r2SCAN on HSE06 geometries predicts that a nearest-neighbor O_C–B_Si pair in 4H-carborundum (4H polytype, charge 0, spin 1/2, on the hexagonal site of C and the quasi-cubic site of Si, about Cs symmetry, nucleus: Si with 4 C at 1.88 to 1.92 Å, 2.63 Å from the atom with the most spin) (remark: the isotropic part lacks core polarization) has a ²⁹Si isotropic hyperfine coupling constant of -13.0 MHz and a ²⁹Si dipolar hyperfine coupling T (A∥ = a_iso + 2T) of -2.64 MHz.